DFT results

Mg3ZnS4 [P3m1] by DFT (r2SCAN) => heat of formation -1.47 eV per atom
orthorhombic MgSiAsP [I212121], interstitial H (H_i) by the study of a defect (r2SCAN, against HSE06's band edges) => E_f(defect) at EF = (EV + EC)/2 for the most favorable chemical potentials 1.36 eV
CaMoO4 [C2/m] by hybrid DFT (HSE06) => net magnetization 0.00 Bohr magnetons per atom
monoclinic Bi2In3GaSe9(101) slab [P21/m] by r2SCAN+rVV10 => ionization potential (IP) 5.12 eV